At the ωB97M-V/SMD//B3LYP-D4 level, the transition state in the aqueous cleavage of the Ge-H bond of GeH3-H by F⁻ with NH4⁺ (3 further explicit waters, etchant at 1 mol/L, its parts already together, direct path with no adduct; at this point: Ge-F forms, Ge-H breaks and H transfer) shows a Wiberg index of the scissile Ge–H bond to the leaving group of 0.29, an IAO-derived charge of the germanium center of 0.73 e, an IAO charge on the leaving H of -0.22 e and a forming-bond Ge–F Wiberg index of 0.40.